DFT results

compound	system	theory	remark	nuclear quadrupole coupling constant C_Q of ⁶⁷Zn [MHz]
InGaZnO4 with an amorphous structure	Zn atom (bonded to 4 O; 3.21 Å from the defect) at interstitial H (charge -1; as H on metal; nearest metals Zn at 1.6 Å, Zn at 1.7 Å, Zn at 3.0 Å, Ga at 3.1 Å and Zn at 3.2 Å)	HSE06 on r2SCAN geometries	such values missed their lab check; a learned potential made the glass; usually not the lowest form at this charge	22.3